Calculated properties

crystal & symmetry & system & functional & remark & result \\
\hline
a-Si$_3$N$_4$ (NH$_2$ areal density = 4.3 nm⁻², NH areal density = 4.3 nm⁻²) & - & etch step (*N)3Si(NH2) + HF(g) + HF(g) → (*N)2SiF(NH2) + *NH + HF(g) (HF breaking the Si-N back bond, with a second HF as the proton's relay), initial d(Si-N) = 1.72, 1.75, 1.77, 1.77 Å at the reacting Si, 1.77 Å bond broken, cell area 1.16 nm² & RPBE//r2SCAN+rVV10 & not checked against measurements; its edge-sharing tetrahedra may be unusually reactive; one patch of a glass that a learned potential made; one site of one small amorphous model; the surface is metastable, as it has a lower form & reaction energy from separated reactants to separated products -0.61 eV \\
zinc-blende AlAs & F-43m & Co on Al's site, net spin 2 μB at charge 0 and 3 μB at charge -1 & DD-r2SCAN & - & E(0/−1) - E$_{VBM}$ 0.36 eV; E$_{CBM}$ - E(0/−1) 1.99 eV \\